First-principles data

adsorbate-free Cu(111), C atom (in C5H4; bonded to H and 2 C, and to Cu of the surface; one of 4 alike) of the adsorbed product of the step C5H5* → C5H4* + H* (earlier: Cp is adsorbed alone), coverage 1.14 per nm² by r²SCAN ΔSCF on r²SCAN+rVV10 geometries (remark: not checked against measurements; the product may have lower forms) -> core-level C 1s binding-energy shift (relative to C bonded to H and 2 C in gaseous CpH, C-C 1.35 to 1.46 Å, after adding the adsorbate-free surface's work function) -1.89 eV, initial-state part of the C 1s shift (relative to C bonded to H and 2 C in gaseous CpH, C-C 1.35 to 1.46 Å, after adding the adsorbate-free surface's work function) 1.25 eV, final-state (screening) part of the C 1s shift (relative to C bonded to H and 2 C in gaseous CpH, C-C 1.35 to 1.46 Å, after adding the adsorbate-free surface's work function) -3.14 eV